First-principles data

With r2SCAN+rVV10, we obtain for Bi2ZrO5 (P1) a ρ_calc of 7.94 g/cm3, a decomposition energy ΔEd (compound minus competing phases) of 72 meV/atom and a cohesive energy per atom of 5.36 eV atom⁻¹.